Simulation summary

Calculations on InGaZnO4 in R3m with PBE+D3(BJ) yield a calculated widest gap near the Fermi level of 1.249 eV and a calculated gap between filled and empty levels of 1.249 eV. When InGaZnO4 (R-3m) is measured, the band gap is 3.5 eV (single crystal).
With DFT (PBEsol), we obtain for CsBr in I4/mmm, No. 139 (under -1.5% of biaxial strain in the (001) plane) a calculated widest gap near the Fermi level of 4.193 eV and a calculated gap between filled and empty levels of 4.193 eV. In experiments on unstrained CsBr (CsCl type, Pm-3m), the band gap is 7.3 eV (mostly low-temperature values).
With rSCAN, we obtain for Si4C3Ge in I-42m, No. 121 a calculated widest gap near the Fermi level of 0.320 eV and a calculated gap between filled and empty levels of 0.320 eV.
Calculations on GeSi3O8 in Cmmm, No. 65 with DFT (PBE) yield a calculated widest gap near the Fermi level of 3.756 eV and a calculated gap between filled and empty levels of 3.756 eV.